- lead mercury sulfide (PbHgS₂) (P2₁/m, #11): r2SCAN+rVV10 mean Pb-site bond distance (CN = 3) 2.861 Å